Computed values

tetragonal PbHgTi10Sb4 (space group I422) by DFT (r2SCAN) => B_0 122 GPa